Calculated properties

## Si(111), with one Cl on each top Si atom, then modified (Cl replaced by F: 5.2 per nm²), recoil ejection of F from the surface, kick along the outward normal to the F atom, which has 1 F-Si bond to the surface and lies 0.45 Å below the highest atom, 1.15 nm² cell at 0 K, one trajectory after a recoil of 6.719 eV
r2SCAN molecular dynamics results
greatest force pulling the F back: 4.30 eV/Å
rise of the F at the greatest force: 0.45 Å
angle of its flight from the normal (as the F comes clear): 1 degrees
kinetic energy of its lateral motion (as the F comes clear): 0.00 eV
kinetic energy of the slab (as the F comes clear): 0.26 eV
largest displacement in the slab (as the F comes clear): 0.56 Å